Computed values

Within GFN1-xTB (tight binding), NbW3Se8 (P-6m2) is found to have a density of states within about 0.4 eV of the Fermi level of 0.289 states/eV per atom.

Within DFT (r2SCAN), monoclinic HfTiMo2Si8 (Pm) is found to have a lattice constant a of 7.078 Å, a lattice constant b of 3.529 Å, a lattice constant c of 7.283 Å, a density of 6.039 g/cm³, a mean distance to the nearest neighbour of 2.490 Å and a β of the conventional cell of 103.6 °.

orthorhombic PdPt3Si4 (Amm2) (-1% uniaxial deformation along [010]) was studied in MACE-MPA-0 (machine-learned potential), where its volume equals 14.3 Å³/atom.

Within SevenNet-l3i5+D3(BJ) (machine-learned potential), rhombohedral InGaO3 (R-3) (+1% (0001) biaxial strain) is found to have an energy relative to the unstrained cell of 2.488 meV/atom and a mean in-plane stress, positive in tension of 3.462 GPa.